DFT results

hexagonal GaN, Mn–As defect pair (Mn_Ga–As_N), charge 0, spin 2, about C3v symmetry, nucleus: Ga with 4 N at 1.94 to 2.01 Å, 4.55 Å from the atom with the most spin by r2SCAN on HSE06 geometries => quadrupole coupling eQVzz/h of ⁶⁹Ga 14.0 MHz, net spin on the atom (in its Voronoi cell) 0.002 electrons